Calculated properties

| crystal | space group | case | functional | electronic density of states near the Fermi level (within about 0.2 eV) [states/eV per atom] |
|---|---|---|---|---|
| ordered Sn₀.₅Ge₀.₁₂₅Si₀.₃₇₅ | R3m, No. 160 | +6.75% shear strain between [1-100] and [0001] | SCAN+rVV10 | 0.194 |